Calculated properties

Q: What does r²SCAN give for the F_Cu–S_Cu defect pair in cubic Cu (copper) (space group Fm-3m) (108-site supercell) (remark: not checked against measurements; the two sharing one site, which wasn't tried, may be lower; only an order of magnitude, with no vibrational entropy)?
A: The log₁₀ K_eq for the pairing reaction X + Y ⇌ XY at 100 °C (dilute limit, concentrations normalized per host atom) is 6.6 and the log₁₀ K_eq for the pairing reaction X + Y ⇌ XY at 400 °C (dilute limit, concentrations normalized per host atom) is 3.7.